First-principles data

Formula & Symmetry & Case & Theory & Lattice thermal conductivity within one 100 nm grain (a) [W/(m K)] & Lattice thermal conductivity within one 100 nm grain (b) [W/(m K)] & Lattice thermal conductivity within one 100 nm grain (c) [W/(m K)] \\
\hline
orthorhombic Fe₂Mg₃O₇ & Cmc2₁ & 600 K & r2SCAN+U & 2.2 & 2.4 & 2.2 \\
trigonal AlNiAgF₆ & P3̄1c & 300 K & r2SCAN+U & 2.5 & 2.5 & 0.96 \\